DFT results

Al2Ti2Hf(100) surface (space group P4/mbm, no. 127), 3.7-Å-thick slab by mBEEF (remark: doubtful: it includes the strain energy of another functional's geometry) => specific surface energy 2.02 J m-2